Calculated properties

Formula, Space group, Functional, Excess of the least direct gap over the band gap by DD-r2SCANH [eV]
KMgP, P4/nmm, DD-r²SCANH, 0.05
perovskite MgGeO3, Pnma, DD-r²SCANH with spin-orbit coupling, 0.00
NaBaIrH₆, #216, DD-r²SCANH with spin-orbit coupling, 0.09
KNbSe2, P63mc, DD-r²SCANH with spin-orbit coupling, 0.16
Rb₃Nb(O₂)₄, #121, DD-r²SCANH with spin-orbit coupling, 0.17
RbAlSiTe₄, #125, DD-r²SCANH with spin-orbit coupling, 0.00
HfSnS₃, #62, DD-r²SCANH with spin-orbit coupling, 0.00
KSbS₂, #15, DD-r²SCANH with spin-orbit coupling, 0.00
scheelite CaWO₄, -, DD-r²SCANH with spin-orbit coupling, 0.00
LiBeAs, #129, DD-r²SCANH with spin-orbit coupling, 0.34
Li₂ZnTiO₄, #82, DD-r²SCANH with spin-orbit coupling, 0.55
CaSnSiO₅, #15, DD-r²SCANH with spin-orbit coupling, 0.13
Na₂TlAlS₄, #82, DD-r²SCANH with spin-orbit coupling, 0.03
Li₃NbS₄, #121, DD-r²SCANH with spin-orbit coupling, 0.18
BaPbW₂O₈, #119, DD-r²SCANH with spin-orbit coupling, 0.10
NaBF₄, #121, DD-r²SCANH, 0.57